## the gas-phase ligand exchange TiBr4 + In(CH3)3 → Ti(CH3)Br3 + In(CH3)2Br
ωB97M-V//ωB97X-D3(BJ) results
remark: not checked against measurements
298 K reaction enthalpy: -29.6 kJ mol⁻¹
Δ$_{r}$G(100 °C, 1 bar): -33.3 kJ mol⁻¹
Δ$_{r}$G(200 °C, 1 bar): -35.1 kJ mol⁻¹
Δ$_{r}$G(300 °C, 1 bar): -37.0 kJ mol⁻¹
Δ$_{r}$G(400 °C, 1 bar): -39.0 kJ mol⁻¹

## ferroelectric o-phase (Pca21) Hf$_{0.5}$Zr$_{0.5}$O$_{2}$ (001) layer between two grounded Mo (110) contacts, 8 cation planes thick, ordered alloy, bcc Mo strained to fit the film, abrupt single-domain model, polarization counted from cubic fluorite, with Sc in place of all the outermost cations and 1/2 O removed for each outermost cation at its top interface, polarized toward the top interface, at the interface that the polarization points toward
r2SCAN+rVV10 results
remark: not checked against measurements; the film became distorted at an interface; the film reconstructed here
d(outermost film cations–first electrode plane): 2.66 Å
out-of-plane buckling of the electrode's atomic layer adjacent to the film: 0.19 Å
Bader charge per unit area of the electrode half nearer the interface: -0.65 e/nm²
mean Bader charge q$_{Bader}$ of the film's outermost O: -1.29 e
z(outermost O) − z(outermost cations) in the film (z pointing outward): 1.27 Å